DFT results

Compound & Space group & Case & Method & Remark & Result \\
\hline
In2Ga2AlAs5 & Imm2, no. 44 & - & PET-OMAD-S+D3(BJ) (machine-learned potential) & - & Debye temperature ΘD from the average sound velocity 276.2 K \\
Rb2K3AgO2Te & Pmm2, no. 25 & +2% biaxial strain in the (100) plane & PBEsol & without LO-TO splitting & highest Γ-point phonon frequency 518 1/cm \\
HfNbPd & P4/nmm, no. 129 & - & optB88-vdW & - & enthalpy of formation -0.5 eV/atom \\
LuMoN3 & Cmcm, no. 63 & - & PBEsol & - & min. optical phonon freq. at Γ (imag. as negative) 84.06 1/cm \\